Computed values

formula	case	method	remark	donor ionization energy (+/0) [eV]	ε(+/0) − E$_{v}$ [eV]
N on O's site in amorphous InGaZnO4	at an O site originally bonded to Ga at 2.02 Å, In at 2.11 Å, In at 2.16 Å, In at 2.29 Å	r2SCAN meta-GGA	a learned potential made the glass; not checked against measurements, and a related check on crystals missed; a single hole may be bound too weakly; one site in one model; includes a lasting rearrangement of the glass	0.68	0.86